| Compound | System | Method | Remark | log10 of the site-normalized net reaction rate in s⁻¹ at 150 °C, with competing channels neglected | log10 of the site-normalized net reaction rate in s⁻¹ at 250 °C, with competing channels neglected | log10 of the site-normalized net reaction rate in s⁻¹ at 350 °C, with competing channels neglected | log10 of the site-normalized net reaction rate in s⁻¹ at 450 °C, with competing channels neglected |
|---|---|---|---|---|---|---|---|
| Cl-covered m-HfO₂(1̄11) (terminal: 2.3 nm⁻², bridging: 6.9 nm⁻²) | reaction Cl* + Hf(NEtMe)4 → NEtMe* + HfCl(NEtMe)3 (Hf(NEtMe)4 = tetrakis(ethylmethylamido)hafnium), 1.31 nm² periodic slab, gas held at 10 Pa | transition-state theory on HSE06-D3(BJ)//r²SCAN+rVV10 | r2SCAN+rVV10 missed its lab check on sticking probabilities; includes the strain of a crowded layer | -15.2 | -13.4 | -12.2 | -11.3 |